{"compound": "boron nitride", "space_group": "P63/mmc", "system": "layered hexagonal structure, (0001)[2-1-10] shear, other stresses relaxed", "method": "r2SCAN+rVV10", "remark": "not checked against measurements", "critical engineering shear strain at the stress peak [%]": 10.5}
{"compound": "tungsten disulfide", "space_group": "P63/mmc", "system": "2H, (0001)[2-1-10] shear, all other stress components relaxed", "method": "optB88-vdW", "remark": "not checked against measurements", "critical engineering shear strain at the stress peak [%]": 6.5}
{"compound": "Al3Ni2", "space_group": "P-3m1", "system": "D5_13, shear on the (11-20) plane in the [0001] direction, remaining stresses relaxed to zero", "method": "r2SCAN", "remark": "not checked against measurements; the indices depend on the axes' setting, which may be turned 180° about c from the usual one", "critical engineering shear strain at the stress peak [%]": 19.2}
{"compound": "tin disulfide", "space_group": "P-3m1", "system": "1T, shear along [-1100] on (0001), with the other stress components fully relaxed", "method": "r2SCAN+rVV10", "remark": "not checked against measurements; the indices depend on the axes' setting, which may be turned 180° about c from the usual one", "critical engineering shear strain at the stress peak [%]": 12.2}
{"compound": "RuSi", "space_group": "Pm-3m", "system": "in shear on (001) along [100], other stresses relaxed", "method": "PBEsol", "remark": "not checked against measurements; in r2SCAN an instability sets in before the peak", "critical engineering shear strain at the stress peak [%]": 31.5}
{"compound": "AlMo3", "space_group": "Pm-3n", "system": "Cr3Si prototype, fully relaxed shear in the (011)[100] slip system", "method": "RPBE", "remark": "not checked against measurements", "critical engineering shear strain at the stress peak [%]": 31.5}
{"compound": "cadmium selenide", "space_group": "P63mc", "system": "wurtzite-type, sheared along [2-1-10] on (0001) with the remaining stresses relaxed to zero", "method": "RPBE", "remark": "not checked against measurements", "critical engineering shear strain at the stress peak [%]": 31.5}
{"compound": "antimony(III) telluride", "space_group": "R-3m", "system": "tetradymite structure, shear on the (0001) plane in the [2-1-10] direction, all other stress components relaxed", "method": "r2SCAN+rVV10", "remark": "not checked against measurements", "critical engineering shear strain at the stress peak [%]": 5.2}
{"compound": "NiAl", "space_group": "Pm-3m", "system": "in shear on (001) along [100], other stresses relaxed", "method": "PBEsol", "remark": "not checked against measurements; in r2SCAN an instability sets in before the peak", "critical engineering shear strain at the stress peak [%]": 22.6}
{"compound": "cobalt aluminide", "space_group": "Pm-3m", "system": "under (110)[1-11] shear, all other stress components relaxed", "method": "r2SCAN", "remark": "not checked against measurements; run without spin, though a magnetic state lies lower at the highest stress", "critical engineering shear strain at the stress peak [%]": 24.5}
{"compound": "molybdenum disulphide", "space_group": "P63/mmc", "system": "2H, (0001)[2-1-10] shear, all other stress components relaxed", "method": "optB88-vdW", "remark": "not checked against measurements", "critical engineering shear strain at the stress peak [%]": 7.0}